DFT results

crystal & symmetry & case & functional & volume per atom [Å³ per atom] \\
\hline
Pb3C2Ge & P3m1 & at 2 GPa & DFT-PBEsol & 21 \\